Simulation summary

TaMn2 (P63/mmc) by PBE+D3 => spin moment at the Ta site 0.02 Bohr magnetons, spin moment at the Mn site 0.86 Bohr magnetons
TaCl<sub>3</sub> (#12) by r²SCANh => spin moment at the Ta site 0.00 Bohr magnetons
C15 TaV<sub>2</sub> (#227) by revPBE+D3 => spin moment at the Ta site 0.00 Bohr magnetons, spin moment at the V site 0.00 Bohr magnetons
TaFe<sub>2</sub> (#194) by r2SCAN meta-GGA => spin moment at the Ta site 0.27 Bohr magnetons, spin moment at the Fe site 2.55 Bohr magnetons